DFT results

LAK with a full core hole on r²SCAN geometries run on amorphous In-Zn-O with In:Zn = 1:5, O atom (neighbours Zn at 1.94 Å (which has 3 O), Zn at 1.98 Å (4 O), Zn at 2.05 Å (4 O), Zn at 2.25 Å (3 O); 2.91 Å from the defect) at an O vacancy (charge 0; the missing O was bonded to 1 In and 3 Zn; nearest metals Zn at 1.5 Å, Zn at 2.0 Å, Zn at 2.4 Å, In at 2.5 Å and Zn at 3.1 Å), 1 eV broadening, energies calibrated against the measured ZnO peak (remark: not checked against measurements; a learned potential made the glass) finished: peak cross-section of the O K-edge absorption (1st of 2 peaks) = 0.94 Mb, peak cross-section of the O K-edge absorption (2nd of 2 peaks) = 1.16 Mb
LAK with a full core hole on r²SCAN geometries run on amorphous Ga-Zn-O with Ga:Zn = 5:1, O atom (neighbours Ga at 1.85 Å (which has 4 O), Ga at 1.91 Å (5 O), Ga at 1.95 Å (5 O)), defect-free, melt-quenched sample 5, broadened by 1 eV, energy scale aligned to the experimental peak of ZnO (remark: not checked against measurements; a learned potential made the glass) finished: peak cross-section of the O K-edge absorption (1st of 3 peaks) = 1.46 Mb, peak cross-section of the O K-edge absorption (2nd of 3 peaks) = 0.61 Mb, peak cross-section of the O K-edge absorption (3rd of 3 peaks) = 0.51 Mb
r²SCAN with a full core hole run on amorphous Ga2O3, O atom (neighbours Ga at 1.82 Å (which has 4 O), Ga at 1.97 Å (6 O), Ga at 1.98 Å (5 O)), defect-free, melt-quenched sample 5, broadened by 1 eV, energy scale aligned to the experimental peak of ZnO (remark: not checked against measurements; a learned potential made the glass) finished: peak cross-section of the O K-edge absorption (1st of 4 peaks) = 1.11 Mb, peak cross-section of the O K-edge absorption (2nd of 4 peaks) = 0.75 Mb, peak cross-section of the O K-edge absorption (3rd of 4 peaks) = 0.71 Mb, peak cross-section of the O K-edge absorption (4th of 4 peaks) = 0.36 Mb
LAK with a full core hole on r²SCAN geometries run on amorphous In-Ga-O with In:Ga = 3:1, O atom (neighbours Ga at 2.10 Å (which has 5 O), In at 2.20 Å (5 O), In at 2.21 Å (5 O), In at 2.21 Å (6 O)), defect-free, melt-quenched sample 8, broadened by 1 eV, energy scale aligned to the experimental peak of ZnO (remark: not checked against measurements; a learned potential made the glass) finished: peak cross-section of the O K-edge absorption (1st of 2 peaks) = 1.31 Mb, peak cross-section of the O K-edge absorption (2nd of 2 peaks) = 0.68 Mb
LAK with a full core hole on r²SCAN geometries run on amorphous In-Zn-O with In:Zn = 5:1, O atom (neighbours In at 2.10 Å (which has 5 O), In at 2.17 Å (6 O), In at 2.24 Å (6 O), In at 2.26 Å (6 O)), defect-free, melt-quenched sample 4, broadened by 1 eV, energy scale aligned to the experimental peak of ZnO (remark: not checked against measurements; a learned potential made the glass) finished: peak cross-section of the O K-edge absorption (1st of 4 peaks) = 1.10 Mb, peak cross-section of the O K-edge absorption (2nd of 4 peaks) = 0.58 Mb, peak cross-section of the O K-edge absorption (3rd of 4 peaks) = 0.89 Mb, peak cross-section of the O K-edge absorption (4th of 4 peaks) = 0.47 Mb
r²SCAN with a full core hole run on amorphous In-Ga-O with In:Ga = 1:2, O atom (of a hydroxyl; neighbours Ga at 1.89 Å (which has 5 O), In at 2.22 Å (6 O); H at 0.995 Å; 0.99 Å from the defect) at interstitial H (charge +1; as a hydroxyl; nearest metals Ga at 2.4 Å, Ga at 2.5 Å, In at 2.6 Å, In at 2.9 Å and In at 3.1 Å), 1 eV broadening, energies calibrated against the measured ZnO peak (remark: not checked against measurements; a learned potential made the glass) finished: peak cross-section of the O K-edge absorption (1st of 2 peaks) = 0.76 Mb, peak cross-section of the O K-edge absorption (2nd of 2 peaks) = 1.72 Mb
LAK with a full core hole on r²SCAN geometries run on amorphous InGaZnO4 of low density (5.24 g/cm³), O atom (neighbours Zn at 1.83 Å (which has 3 O), Zn at 1.86 Å (4 O), Zn at 1.91 Å (4 O); 2.89 Å from the defect) at an O vacancy (charge +2; the missing O was bonded to 1 In, 1 Ga and 1 Zn; nearest metals Zn at 2.2 Å, Ga at 3.0 Å, Zn at 3.4 Å, In at 3.4 Å and Zn at 3.4 Å), 1 eV broadening, energy scale calibrated to ZnO's measured peak (remark: not checked against measurements; a learned potential made the glass; the structure isn't a minimum in HSE06; includes a lasting rearrangement of the glass) finished: peak cross-section of the O K-edge absorption (1st of 3 peaks) = 0.72 Mb, peak cross-section of the O K-edge absorption (2nd of 3 peaks) = 0.84 Mb, peak cross-section of the O K-edge absorption (3rd of 3 peaks) = 0.49 Mb
r²SCAN with half a core hole run on amorphous Ga-Zn-O with Ga:Zn = 2:1, O atom (neighbours Ga at 1.86 Å (which has 4 O), Ga at 1.90 Å (4 O), Zn at 2.08 Å (4 O), Zn at 2.11 Å (4 O)), defect-free, melt-quenched sample 2, broadened by 1 eV, energy scale aligned to the experimental peak of ZnO (remark: not checked against measurements; a learned potential made the glass) finished: peak cross-section of the O K-edge absorption (1st of 3 peaks) = 1.25 Mb, peak cross-section of the O K-edge absorption (2nd of 3 peaks) = 1.23 Mb, peak cross-section of the O K-edge absorption (3rd of 3 peaks) = 0.81 Mb
LAK with a full core hole on r²SCAN geometries run on amorphous In-Ga-Zn-O (In:Ga:Zn = 2:1:3), O atom (of a hydroxyl; neighbours Zn at 2.02 Å (which has 5 O), In at 2.17 Å (6 O), Zn at 2.18 Å (5 O); H at 0.981 Å; 0.98 Å from the defect) at interstitial H (charge +1; as a hydroxyl; nearest metals Zn at 2.4 Å, Ga at 2.4 Å, In at 2.4 Å, Zn at 2.6 Å and In at 2.7 Å), 1 eV broadening, energies calibrated against the measured ZnO peak (remark: not checked against measurements; a learned potential made the glass; includes a lasting rearrangement of the glass) finished: peak cross-section of the O K-edge absorption (the only peak) = 1.43 Mb
LAK with a full core hole on r²SCAN geometries run on amorphous Ga-Zn-O with Ga:Zn = 1:2, O atom (neighbours Ga at 1.91 Å (which has 4 O), Ga at 1.94 Å (5 O), Ga at 2.02 Å (4 O), Zn at 2.35 Å (4 O)), quenched structure 7 without defects, reorganized into a lower-energy form, spectrum broadened by 1 eV, energy scale aligned using the measured ZnO peak (remark: not checked against measurements; a learned potential made the glass) finished: peak cross-section of the O K-edge absorption (1st of 2 peaks) = 1.19 Mb, peak cross-section of the O K-edge absorption (2nd of 2 peaks) = 0.97 Mb
LAK with a full core hole on r²SCAN geometries run on amorphous In-Ga-O with In:Ga = 1:5, O atom (of a hydroxyl; neighbours Ga at 1.89 Å (which has 4 O), Ga at 2.03 Å (6 O); H at 0.974 Å; 0.97 Å from the defect) at interstitial H (charge +1; as a hydroxyl; nearest metals Ga at 2.3 Å, Ga at 2.5 Å, Ga at 2.5 Å, Ga at 2.7 Å and Ga at 3.2 Å), 1 eV broadening, energies calibrated against the measured ZnO peak (remark: not checked against measurements; a learned potential made the glass) finished: peak cross-section of the O K-edge absorption (1st of 3 peaks) = 1.51 Mb, peak cross-section of the O K-edge absorption (2nd of 3 peaks) = 1.00 Mb, peak cross-section of the O K-edge absorption (3rd of 3 peaks) = 0.57 Mb
r²SCAN with a full core hole run on amorphous In-Ga-Zn oxide (In:Ga:Zn = 1:3:2), O atom (neighbours Ga at 1.84 Å (which has 4 O), Zn at 2.01 Å (4 O), In at 2.05 Å (5 O)), defect-free, quenched sample 5, 1 eV broadening, energy scale calibrated to ZnO's measured peak (remark: not checked against measurements; a learned potential made the glass) finished: peak cross-section of the O K-edge absorption (1st of 2 peaks) = 1.14 Mb, peak cross-section of the O K-edge absorption (2nd of 2 peaks) = 0.38 Mb